Simulation summary

formula; symmetry; system; theory; remark; result
short-circuited Ir(001)/KNbO3(001)/Ir(001) capacitor with a tetragonal P4mm film; -; 17 cation planes thick, ending in KO, fcc Ir strained to fit the film, abrupt single-domain model; PBEsol on r2SCAN+rVV10 geometries; "the same calculation in r2SCAN+rVV10 missed its lab check; carriers spilled into the film in r2SCAN+rVV10, so barriers and fields reflect a pinned band edge, not the interface; includes any change in the interface's bonding"; Φn(P away from electrode) − Φn(P toward electrode) 0.47 eV
wurtzite-type GaN with boron substituted on 16.7% of the cation sites; -; (0001) film, +2% biaxial strain, Ga40B8N48 SQS cell, homogeneous polarization switching via the h-BN-like structure; DFT-LDA; -; switched charge density along c divided by two (Ps) 139.7 μC/cm²
RhSi (rhodium silicide); P2_13, No. 198; rhodium interstitial; PBEsol + dilute-defect thermodynamics; not checked against measurements; effective defect formation energy in the stoichiometric compound at low temperature 4.50 eV
a shorted capacitor of polar (Pca21) Hf0.5Zr0.5O2 (001) between W(110) electrodes; -; 8 cation planes thick, ordered alloy, bcc W strained to fit the film, abrupt single-domain model, polarization counted from cubic fluorite, with 1 O removed for each outermost cation at its top interface, polarized toward the top interface; r2SCAN+rVV10; "not checked against measurements; includes any change in the interface's reconstruction"; energy relative to the stoichiometric interface (O2 reference at 0 K, uncorrected) 4.93 eV per O removed
hydroxylated α-Al2O3(0001), with 15.3 bridging OH per nm²; -; "band of the bend of OH bonded to two Al (the 3rd highest in wavenumber of 3 such; one mode per cell) at the reacting site after the step O-H* + Hf(OMe)4 → O-Hf(OMe)3* + MeOH, 1.4 nm² cell"; DFT (PBEsol); "not checked against measurements; the product may have lower forms"; IR band intensity per simulation cell (electric field along the surface normal) 37 km/mol
amorphous In-Ga oxide (In:Ga = 3:1); -; "O atom (bonded to 4 In; 3.47 Å from the defect) at an O vacancy (charge +2; the missing O was bonded to 2 In and 1 Ga; nearest metals In at 2.4 Å, In at 2.5 Å, Ga at 3.0 Å, In at 3.2 Å and Ga at 3.4 Å)"; LAK on r2SCAN geometries; "such values missed their lab check; a learned potential made the glass"; C_Q(¹⁷O) 3.53 MHz
the reaction SiH3OH* → SiH3* + OH* on Si-terminated tetragonal WSi2(112); -; -; r2SCAN+rVV10//rev-vdW-DF2; the same calculation in rev-vdW-DF2 missed its lab check; "intrinsic activation energy of the surface step, from the adsorbed reactant 0.49 eV; ETS relative to the gas-phase reactant -0.23 eV"
gas-phase dissociative electron attachment e⁻ + SbHMe → SbH⁻ + CH3; -; -; ωB97M-V//ωB97X-D3(BJ); not checked against measurements; reaction threshold energy from thermochemistry at 0 K 0.97 eV
SiHN(CH3)2* dissociation to SiN(CH3)2* + H* on Si-terminated PtSi(011) (cell axes ordered b < a < c); -; -; rev-vdW-DF2; this method missed its lab check; intrinsic activation energy of the surface step, from the adsorbed reactant 0.47 eV
Ag/β-Mo2N(001) (single adatom, clean surface); -; -; transition-state theory on r2SCAN+rVV10 with rev-vdW-DF2's prefactor; "this method missed its lab check on barriers; the slab's magnetism may be an artefact"; "surface-diffusion hop rate per path, lowest-barrier direction, 25 °C 0.30 s⁻¹; surface-diffusion hop rate per path, lowest-barrier direction, 100 °C 140 s⁻¹; surface-diffusion hop rate per path, lowest-barrier direction, 250 °C 150000 s⁻¹; surface-diffusion hop rate per path, lowest-barrier direction, 400 °C 7.6e+06 s⁻¹"
[Fe(C6H5O7)(H2O)3]⁻ dissolved in water; -; "octahedral, quintet, ligand bound by 1 alcohol OH and 2 carboxyl O, protonated at coordinated alcohol O; ligand, in any protonation state: citrate"; B3LYP-D4/C-PCM with no outer waters; -; largest harmonic vibrational wave number ν̃ 3832 cm^-1
a-InGaZnO (In:Ga:Zn = 1:3:6); -; "O atom (bonded to 1 In and 3 Zn; 3.28 Å from the defect) at an O vacancy holding one H (charge +1; as H on metal; the missing O was bonded to 2 Ga and 1 Zn; nearest metals Ga at 1.8 Å, Zn at 2.3 Å, Ga at 2.3 Å, Zn at 3.1 Å and Ga at 3.1 Å)"; r2SCAN meta-GGA; "not checked against measurements; a learned potential made the glass; without the cell's charged background, about 0.2 eV higher per unit of positive charge; with the core hole its sign may differ"; "initial-state O 1s binding energy relative to the average for oxygen in the defect-free film 0.29 eV; initial-state contribution to the O 1s binding energy shift, referenced to the same atom with no defect present 0.16 eV"
[Al(C5H7O2)(H2O)4]2+ (solvent: water); -; "octahedral, singlet, ligand bound by 2 carbonyl O; ligand, in any protonation state: acetylacetonate"; ωB97M-V/SMD//B3LYP-D4 with no outer waters; -; "HOMO energy -9.393 eV; lowest virtual orbital energy εL (possibly a diffuse state) 0.233 eV; continuum solvation free energy ΔG_solv -859.2 kJ/mol; dipole moment relative to the centre of mass 11.71 D"
clean Mo(110) surface; -; "MoOCl4 adsorbed on a full inhibitor layer of butylphosphonic acid (bound by BuPO3H2 → PC4H10O3* + ½ H2; 5.9 per nm²), less one molecule per cell,, 1.54 nm² of surface per supercell"; transition-state theory on optB88-vdW//r2SCAN+rVV10; "not checked against measurements; each molecule is taken to wait as the bound ion; the adsorbed precursor is ionized, so this holds only at about one per cell; the reference layer relaxed to a lower form; with estimated vibrations"; "kB T² d ln k_des/dT for molecular desorption at 400 °C 2.33 eV; log10[k_des,mol (s⁻¹)] at 250 °C -5.9; log10[k_des,mol (s⁻¹)] at 400 °C -0.8; log10[k_des,mol (s⁻¹)] at 550 °C 2.3"
isolated neutral V–Hg atom pair; -; lowest unrestricted SCF solution located; scalar-relativistic MP2; unlike r2SCAN's; 2M_S at R = 1.1 Å 5
fourth transition state in the aqueous cleavage of the Ti-N bond of Ti(OH)3-NHTi(OH)3 (a cluster model of the oxidised surface of a nitride of Ti) by H2O2 (keeping its O-O bond); -; "3 further explicit waters, etchant at 1 mol/L, a path on which the metal first binds the new group; at this point: Ti-N breaks"; ωB97M-V/SMD//B3LYP-D4; -; "Wiberg bond index (WBI) for the Ti-N bond to the departing group 0.08; net atomic charge of the titanium centre from intrinsic atomic orbitals 1.46 e; intrinsic atomic orbital (IAO) charge of the departing nitrogen -0.92 e"